formula & space group & functional & B_0 [GPa] \\
\hline
orthorhombic dimanganese boride & Fddd & DFT (r2SCAN) & 221 \\
O11Pb2U3 & Cm & DFT (r2SCAN) & 72 \\